## amorphous phase of In-Ga-Zn-O with 2:1:3 cation stoichiometry, In atom (with a share of the trapped electrons; neighbours O at 2.20, 2.23, 2.26 and 2.45 Å; nearest metal Zn at 2.65 Å; 3.23 Å from the defect) at interstitial H (charge -1; as a hydroxyl; nearest metals Zn at 2.5 Å, Zn at 2.6 Å, In at 2.8 Å, Ga at 3.0 Å and In at 3.2 Å)
LAK on r²SCAN geometries results
remark: such values missed their lab check, which had only other elements; a learned potential made the glass; it may ionize in a larger cell; metals trap two of the electrons, and in HSE06 such forms are almost never as stable as charge +1; includes a lasting rearrangement of the glass
quadrupole coupling C_Q of ¹¹⁵In: -311 MHz
field-gradient asymmetry η: 0.39

## amorphous ternary oxide containing indium and gallium in a mole ratio of 2 to 1, In atom (bonded to 5 O; 3.08 Å from the defect) at an O vacancy holding one H (charge -1; as H on metal; the missing O was bonded to 2 In and 1 Ga; nearest metals Ga at 1.6 Å, In at 1.9 Å, In at 2.4 Å, In at 3.1 Å and Ga at 3.1 Å)
DFT-r2SCAN results
remark: such values missed their lab check, which had only other elements; a learned potential made the glass; metals trap two of the electrons, and in HSE06 such forms are almost never as stable as charge +1
quadrupole coupling C_Q of ¹¹⁵In: -181 MHz
field-gradient asymmetry η: 0.20